compound  symmetry  case  theory  remark  result  experiment
HfSiO4  P21  -3% biaxial strain in the (001) plane  B3LYP+D3(BJ)  -  calculated lowest direct band-gap energy E_dir 6.612 eV  -
Ga3InAs4  Cm, #8  +1.6% biaxial strain parallel to (100), zero out-of-plane strain  optB88-vdW  -  calculated band gap 0.00 eV  In0.25Ga0.75As (alloy, F-43m): band gap 1.18 eV (film, strained on GaAs, optical measurement)
NiCoSi4  P4/mmm, #123  -  PBEsol  -  atomic volume 12.6 Å³/atom  -
Si7C  P-43m  +3.6% shear strain between [110] and [001]  PBE  -  density of states within about 0.2 eV of the Fermi energy 0.058 states/eV per atom  -
NbPb2ScO6  Pmm2, #25  [010] axis strained uniaxially by +1%  r2SCAN  -  longest O bond length in the first coordination shell 2.257 Å; average lateral strain -0.355 %  -
NdCsTe2  R-3m, #166  -  PBE  -  density of states within about 0.2 eV of the Fermi energy 3.961 states/eV per atom; average v_F 0.266 10⁵ m/s; spin polarisation near the Fermi level 100 %; highest spin magnetic moment among all atomic sites 3.220 μB  -
AlGa3P3As  Cm  -  PBE  -  atomic volume 21.5 Å³/atom  -
Sn4Cu3Pt  P2/m, #10  -  PET-OMat-S (machine-learned potential)  -  G_VRH 28.97 GPa; isotropic Young's modulus in the Voigt–Reuss–Hill (VRH) scheme 78.04 GPa  -
BAlPSb  P3m1  -  PBE  -  lowest q = 0 optical phonon frequency ν_opt (minus sign if imaginary) 89.71 cm⁻¹  -
Na3AgS2  Ibam  -0.5% biaxial strain in the (001) plane  PBEsol  -  m_e* 0.39 mₑ  -
AlInN2  P3m1  -  PBEsol  -  bulk modulus B 162 GPa  -
PtCrTi2  Fm-3m, #225  -  PET-OMat-S (machine-learned potential)  -  atomic volume 14.7 Å³/atom  -
TiO2  Fd-3m, #227  biaxial ε_∥ = +2.4%, (001) plane  PBE  doubtful  harmonic average of the effective mass of holes over crystal directions 1.298 mₑ  unstrained TiO2 (anatase, I41/amd): hole mass 0.8 m_e
InAlO3  Imma  -2% biaxial strain in the (010) plane  PBE  -  strain energy 11.14 meV per atom; average in-plane stress (σ_xx + σ_yy)/2 (tensile > 0) -8.526 GPa  -
V6GaPb  Pm-3  -  PBE  -  atomic volume 14.9 Å³/atom  -
zinc-blende SiGe  -  -  PBEsol  -  ρ 3.941 g/cm³; average nearest-neighbour interatomic distance 2.398 Å; a-axis lattice constant 5.537 Å; shortest interatomic distance involving Si 2.398 Å  -
gamma-AlTi  P4/mmm, #123  biaxial ε_∥ = +2.4%, (100) plane  MACE-MPA-0 (machine-learned potential)  -  atomic volume 16.7 Å³/atom  -
MgCaGe  F-43m, #216  biaxial ε_∥ = -1%, (111) plane  PBEsol  -  a-axis lattice constant 6.684 Å; ρ 3.048 g/cm³; average nearest-neighbour interatomic distance 2.883 Å; smallest first-neighbour distance of magnesium 2.879 Å; longest Mg bond length in the first coordination shell 2.939 Å; out-of-plane strain normal to (111) 0.725 %  -
ScPb2SbO6  Amm2, #38  -  LDA+U  -  harmonic average of the effective mass of holes over crystal directions 0.592 mₑ  -
Si2CN4  Aea2, #41  -  PBE+D3(BJ)  -  m_e* 0.85 mₑ  -
VTi  P-6m2, #187  -  MACE-MPA-0 (machine-learned potential)  -  atomic volume 15.5 Å³/atom  -
Li5SbO  F-43m, #216  -  MACE-MPA-0 (machine-learned potential)  without LO-TO splitting  highest optical phonon frequency at Γ 775 cm⁻¹  -
AuAgZn2  Fm-3m  -  PBE  -  stiffness matrix element C44 52.13 GPa; isotropic Poisson ratio (VRH) 0.402  -
CrBaSb2  I4/mmm, #139  [100] axis strained uniaxially by +2.4%  PBE  -  atomic volume 30.5 Å³/atom  -